Calculated properties

Compound  Symmetry  Case  Method  Remark  Result
LaCu2GaGe  I4mm  neutral Cu vacancy, 25-atom cell, from the pure elements  PET-MAD-S 1.6 (machine-learned potential)  -  formation energy 0.88 eV
hexagonal ThPtAl (10$\bar{1}$0) surface  P$\bar{6}$2m, hexagonal  film thickness 12.5 Å  r2SCAN meta-GGA  -  specific surface energy 1.57 J m-2
orthorhombic In$_4$N$_2$AsSb  Pmm2, orthorhombic  substitutional Te on the As site, 1 out of 4  DFT (PBEsol)  -  substitutional energy 0.04 eV
tetragonal MgY$_2$Ga$_2$  P4/mbm, tetragonal  -  DFT-LDA  doubtful: it includes the strain energy of another functional's geometry  formation enthalpy -0.59 eV/atom